formula  symmetry  theory  remark  result
tetragonal MnMgCu2S4  I-42m, #121  r2SCAN  metallic, and in good metals electrons carry most of the heat  bulk over shear modulus 3.94; longitudinal sound speed 5.13 km/s; transverse sound speed 2.23 km/s; mean sound speed 2.52 km/s; Debye temperature 280 K; minimum lattice thermal conductivity 0.74 W/(m K)
tetragonal PdRu2Ti3  P4/mmm, #123  r2SCAN  metallic, and in good metals electrons carry most of the heat  bulk over shear modulus 3.06; longitudinal sound speed 5.87 km/s; transverse sound speed 2.80 km/s; mean sound speed 3.15 km/s; Debye temperature 382 K; minimum lattice thermal conductivity 1.1 W/(m K)
TiCu6Zn  C2/m  r2SCAN  -  mean interband ε2 from 800 to 2500 nm 41
orthorhombic MoLa3C3  Cmcm, #63  r2SCAN  -  mean Bader basin volume (La) 22.2 Å³; mean Bader basin volume (Mo) 19.8 Å³; mean Bader basin volume (C) 18.1 Å³
Mg2Pd3Au  Cmmm  r2SCAN  -  interband ε2 (0.5 eV) 20; interband ε2 (0.75 eV) 21; interband ε2 (1 eV) 19; interband ε2 (1.25 eV) 27; interband ε2 (1.5 eV) 22; interband ε2 (2 eV) 14
monoclinic ErRbP2O7  P21/c, #14  r2SCAN  4f levels left out  gap slope with pressure 101 meV/GPa; calculated gap slope with log volume -3.57 eV; calculated least direct gap slope with log volume -5.17 eV; hydrostatic bulk modulus 35.3 GPa
triclinic C10H12N2O3S  P-1, #2  r2SCAN+rVV10  -  electrons per atom (filled shells, C 2p) 2.8; band centre from the valence band top (filled shells, C 2p) -4.75 eV; electrons per atom (filled shells, H 1s) 0.7; band centre from the valence band top (filled shells, H 1s) -5.20 eV; electrons per atom (filled shells, O 2p) 4.7; band centre from the valence band top (filled shells, O 2p) -3.77 eV
cubic EuLiRb2I6  Fm-3m, #225  r2SCAN+rVV10  -  sizes of spin moments (with spin-orbit coupling, Eu) 6.44 μB; net spin moment (with spin-orbit coupling) 6.15 μB per formula unit
triclinic VGa2MgO6  P1, #1  HSE06  -  calculated least direct gap 3.02 eV
monoclinic InPd4Ta  C2/m, #12  r2SCAN  -  resistivity times mean free path along worst axis 19.0 ×10⁻¹⁶ Ω m²
orthorhombic Ni2HfB4  Immm, #71  r2SCAN  -  nearest neighbours (B–B) 1.78 Å; nearest neighbours (Ni–B) 2.03 Å; nearest neighbours (Hf–B) 2.42 Å
cubic Al16Zn13  I-43m, #217  r2SCAN  -  electrons per atom (filled shells, Zn 3d) 9.9; band centre from the Fermi level (filled shells, Zn 3d) -7.89 eV; electrons per atom (filled shells, Al 3p) 2.6; band centre from the Fermi level (filled shells, Al 3p) -4.35 eV
orthorhombic Y4AsP2  Cmcm, #63  r2SCAN  -  log moment slope with log volume 0.59; hydrostatic bulk modulus 79.6 GPa
tetragonal Ga2ZnAuRh4  P4/mmm, #123  r2SCAN  -  colour CIELAB (L*) 79; colour CIELAB (a*) -1; colour CIELAB (b*) 2; colour CIELAB (C*) 2
tetragonal CaBa2O2I2  I4/mmm, #139  r2SCAN+rVV10  -  electron effective mass 0.57 m_e
orthorhombic Sn4FeLa2  Amm2, #38  r2SCAN  -  resistivity times mean free path along worst axis 78.2 ×10⁻¹⁶ Ω m²